Calculated properties

| formula | system | method | remark | result |
|---|---|---|---|---|
| reaction Ru(hfac)2(CO)2* → Ru(hfac)(CO)2* + hfac* on Ru(0001) precovered with 5.0 O per nm² | 1.59 nm² cell, hfac: hexafluoroacetylacetonate | rev-vdW-DF2 | the barrier may be too high, as the path starts above the reactants' lowest state; DFT didn't follow the whole path | r(Ru···O) of the scissile bond in the transition structure 2.21 angstrom; TS imaginary mode frequency with a frozen slab (absolute value) 75 cm^-1; Q_ads^TS (Bader, net) -1.53 e; ZPE correction to the forward barrier -0.07 eV |
| O vacancy with added 2 H near the interface of SiO2 on Si0.75Ge0.25(110) strained to Si | at a depth of 0.3 Å in amorphous SiO₂ from interface 1 | HISS | one site in one model; not checked against measurements | ΔE_rxn for passivation at E_F = (E_C + E_V)/2 of Si₀.₇₅Ge₀.₂₅ (molecular H₂ reservoir, negative = exothermic) -0.72 eV |